Calculated properties

Compound & Symmetry & Case & Theory & Remark & Result \\
\hline
a-InGaZnO (In:Ga:Zn = 3:2:1) & - & metal with a share of the trapped electrons at an O vacancy (charge 0) & LAK on r2SCAN geometries & such values missed their lab check; a learned potential made the glass; some sites aren't minima in HSE06; some sites include a lasting rearrangement of the glass & size of the quadrupole coupling C_Q of ⁷¹Ga (mean over 19 sites where that is Ga) 19.2 MHz; size of the quadrupole coupling C_Q of ⁷¹Ga (lowest of 19 sites where that is Ga) 13.6 MHz; size of the quadrupole coupling C_Q of ⁷¹Ga (highest of 19 sites where that is Ga) 31.0 MHz; scatter (1σ) of the size of the quadrupole coupling C_Q of ⁷¹Ga (over 19 sites where that is Ga) 4.3 MHz \\
thermal atomic layer deposition of iridium on the Ir(211) surface from CpIr(η4-C4H6) followed by N$_{2}$H$_{4}$ & - & doses: 10 Pa for 2 s then 100 Pa for 10 s, with 5 s purges & a mean-field microkinetic model on rev-vdW-DF2 (worse than guessing on published processes) & this model missed its lab check; every site acts as a step edge in the model; the precursor already loosens a ligand as it lands; the model has no sink for the precursor's carbon, so any that stays limits growth; by-products leave only because the model's crowding weakens their binding; self-limited growth & net Ir growth per cycle (400 °C) 6.5 atoms/nm² \\
α-quartz SiO2 & P3221 & Al on Si's site next to interstitial Li, charge -1, spin 1/2, about C1 symmetry, nucleus: Si with 4 O at 1.63 to 1.70 Å and 1 Li at 2.62 Å, 2.65 Å from the atom with the most spin & r2SCAN on HSE06 geometries & this charge is never the stable one; the isotropic part lacks core polarization & isotropic ²⁹Si hyperfine coupling a -109 MHz; axial ²⁹Si hyperfine coupling b (A∥ = a + 2b) -13.2 MHz \\
AlN (aluminum nitride) & P6$_{3}$mc, No. 186 & periodically ordered alloy containing 1 Y_Al per 4 Al lattice sites, B4 (wurtzite) lattice, electrically neutral P3m1 cell of Al$_{3}$YN$_{4}$, layered ordering with all-Y (0001) planes, [$\bar{1}$2$\bar{1}$0] shear deformation on (10$\bar{1}$0), all other stresses held at zero & r²SCAN & the cell distorts with no load, and only one orientation of that was followed; a plane has slipped, so the cell is no longer wurtzite & true shear stress (at 21% shear strain) 14.6 GPa; true shear stress (at 24.5% shear strain) 14.1 GPa \\